First-principles data

PET-OMat-S (machine-learned potential) run on Co2Ni2AlSi7 in Fmm2, no. 42 finished: lowest optical phonon frequency at Γ (imaginary shown as negative) = 155.9 cm-1
PET-OMat-S (machine-learned potential) run on Ta2IrAl in Pmmm, no. 47 finished: lowest optical phonon frequency at Γ (imaginary shown as negative) = 73.65 cm-1
PBEsol run on SiGe in P-6m2 finished: lowest optical phonon frequency at Γ (imaginary shown as negative) = 66.90 cm-1
PBEsol run on LiNbO3-type lithium metatantalate finished: lowest optical phonon frequency at Γ (imaginary shown as negative) = 140.6 cm-1, one-third of the trace of the high-frequency dielectric tensor = 5.189, isotropically averaged refractive index n(λ → ∞) = 2.278, signed birefringence (n_ε − n_ω) = 0.032; vs measured: electronic permittivity 4.53 (single crystal, along c, 300 K, infrared reflectivity fit), refractive index 2.18 (at 633 nm, zero field), size of the birefringence 0.002 (at 632.8 nm)